formula, symmetry, system, method, theoretical band gap [eV]
hexagonal Sc₂TiO, No. 194, "+2% biaxial strain in (0001), no Poisson relaxation", rev-vdW-DF2+U, 0.00
orthorhombic B₇N₃P₃As, No. 44, -, HSE06, 1.13